DFT results

When a free-standing 2D crystal of InSbSe3 is calculated with DFT (r2SCAN) (remark: doubtful), the ionisation energy is 6.11 eV.
When a free-standing 2D crystal of boron phosphide is calculated with PW91, the ionisation energy is 5.15 eV.
We ran HSE06@PBE on a sheet of Zr2P2ClBr (remark: doubtful) and found that its ionisation energy is 4.16 eV.
We ran DFT (LDA) on a free-standing 2D crystal of ZrSSe (on the lattice of SnSSe) and found that its ionisation energy is 6.03 eV.
We ran DFT-PBE on a free-standing 2D crystal of HfTiS4 (+2% biaxial strain in its plane) and found that its ionisation energy is 6.29 eV.
We ran DFT (LDA) on a free-standing 2D crystal of bismuth telluride and found that its ionisation energy is 5.60 eV.
We ran PBE0@PBE on a free-standing 2D crystal of silicon phosphide (on the lattice of GeP) and found that its ionisation energy is 6.40 eV.
We ran DFT (r2SCAN) on a free-standing 2D crystal of indium monosulfide (+0.75% uniaxial strain in its plane, at right angles to a shortest lattice vector) and found that its ionisation energy is 6.60 eV.
When a free-standing 2D crystal of cadmium selenide is calculated with DFT-PBEsol, the ionisation energy is 5.08 eV.
We ran DFT-PBE on a free-standing 2D crystal of sodium hexachloroniobate (-3% biaxial strain in its plane) and found that its ionisation energy is 7.64 eV.
When a free-standing 2D crystal of bismuth sulfide is calculated with PBE0@PBE, the ionisation energy is 7.17 eV.
When a free-standing 2D crystal of Bi5SbSeTe8 (+1.5% uniaxial strain along a shortest lattice vector) is calculated with DFT (r2SCAN), the ionisation energy is 5.45 eV.
When a free-standing 2D crystal of SnPtSe4 (-1.5% biaxial strain in its plane) is calculated with DFT-PBEsol, the ionisation energy is 5.42 eV.
We ran DFT-PBEsol on a free-standing 2D crystal of Sb6STe8 (+0.8% biaxial strain in its plane) and found that its ionisation energy is 4.97 eV.
We ran HSE06@PBE on a free-standing 2D crystal of Pt3TeSSe4 (+0.8% uniaxial strain along a shortest lattice vector) (remark: doubtful) and found that its ionisation energy is 6.08 eV.
We ran DFT-PBEsol on a sheet of Sn2S3Se (remark: doubtful) and found that its ionisation energy is 5.85 eV.
We ran PBEsol+U on a sheet of CrGaS2Br2 (remark: doubtful) and found that its ionisation energy is 6.30 eV.
We ran HSE06@PBE on a free-standing 2D crystal of cadmium bromide (on the lattice of CdCl2) and found that its ionisation energy is 7.76 eV.
We ran DFT-PBEsol on a free-standing 2D crystal of tungsten ditelluride (+1% biaxial strain in its plane) and found that its ionisation energy is 4.80 eV.
We ran HSE03 on a free-standing 2D crystal of HfZrS2Se2 (-2% biaxial strain in its plane) and found that its ionisation energy is 6.00 eV.
We ran DFT (r2SCAN) on a free-standing 2D crystal of ZrSnSe4 (+1.5% biaxial strain in its plane) and found that its ionisation energy is 6.31 eV.
We ran DFT-PBEsol on a free-standing 2D crystal of molybdenum diselenide (on the lattice of MoS2) and found that its ionisation energy is 5.19 eV.
We ran DFT (LDA) on a sheet of Pb3GeSe4 (remark: doubtful) and found that its ionisation energy is 4.14 eV.
When a free-standing 2D crystal of tungsten dioxide is calculated with DFT-PBE, the ionisation energy is 6.67 eV.